Crystal & Space group & System & Theory & EA [eV] \\
\hline
Ba2OsH6 & #225 & (111) slab, 13.8 Å thick film & rVV10 & 1.3 \\
MgCdZnSe3 & #156 & (11-20) slab, 4.2 Å thick film & DFT-HSE06 & 3.2 \\